First-principles data

Al on La's site next to interstitial O in hexagonal La2O3 (space group P-3m1) was studied in DFT (r2SCAN), where its metastable (0/-) thermodynamic transition level above the valence band edge equals 1.55 eV and its metastable (-/2-) thermodynamic transition level above the valence band edge equals 0.89 eV. Within hybrid DFT (HSE06), the sulfur–titanium complex (S_O–Ti_Hf) in baddeleyite-type HfO₂ is found to have a metastable (4+/3+) thermodynamic transition level above the valence band edge of 2.72 eV, a metastable (4+/3+) thermodynamic transition level below the conduction band edge of 2.97 eV, a metastable (3+/2+) thermodynamic transition level above the valence band edge of 1.02 eV, a metastable (3+/2+) thermodynamic transition level below the conduction band edge of 4.66 eV, a metastable (2+/+) thermodynamic transition level above the valence band edge of 2.63 eV and a metastable (2+/+) thermodynamic transition level below the conduction band edge of 3.06 eV. Within DFT (r2SCAN), the fluorine–silicon complex (F_C–Si_C) in 4H-SiC (space group P6₃mc, #186) is found to have a metastable (3+/2+) thermodynamic transition level above the valence band edge of 0.37 eV and a metastable (2+/+) thermodynamic transition level above the valence band edge of -0.09 eV. The fluorine–phosphorus complex (F_O–P_Si) in sinoite (Si₂N₂O) was studied in DFT (r2SCAN) (remark: some electrons of F_O–P_Si(-4) may be the host's own; F_O–P_Si(-4) may not be converged), where its metastable (3-/4-) thermodynamic transition level above the valence band edge equals 4.89 eV.